## a-InGaZnO4, O atom (bonded to 3 In and 1 Zn at 1.94 to 2.20 Å), defect-free, quenched sample 5
HSE06 on r²SCAN geometries results
remark: such values missed their lab check; a learned potential made the glass
electric quadrupole coupling constant C_Q of the O-17 nucleus: -2.03 MHz

## gaseous SeEt2, name: diethylselenium
B2GP-PLYP-D3(BJ)//ωB97X-D3(BJ) results
remark: not checked against measurements
IP_ad: 7.97 eV

## amorphous SiO2 surface with an OH density of 4.1 nm⁻², reaction [C4H9O3P]H* + MoCl5 → [C4H9O3P]MoCl4* + HCl at a full inhibitor layer of butylphosphonic acid (bound by BuPO3H2 + OH* → PC4H10O3* + H2O; 3.4 per nm²), 1.45 nm² cell, gas at 10 Pa
transition-state theory on HSE06-D3(BJ)//r²SCAN+rVV10 results
remark: not checked against measurements; a chelated product may be lower; one patch of a glass that a learned potential made; the slab has a lower form; with estimated vibrations
Arrhenius activation energy of the gaseous product's desorption step, 400 °C: 0.76 eV
base-10 logarithm of the product desorption rate constant in s⁻¹ at 400 °C: 10.6

## In-Ga-O in the amorphous phase (In:Ga at. ratio 3:1), O atom (bonded to 2 In and 1 Ga; 2.88 Å from the defect) at interstitial H (charge -1; as a hydroxyl; nearest metals In at 2.6 Å, In at 2.6 Å, In at 3.2 Å, Ga at 3.2 Å and In at 3.3 Å)
LAK on r²SCAN geometries results
remark: such values missed their lab check; a learned potential made the glass; it may ionize in a larger cell; metals trap two of the electrons, and in HSE06 such forms are almost never as stable as charge +1
electric quadrupole coupling constant C_Q of the O-17 nucleus: 4.29 MHz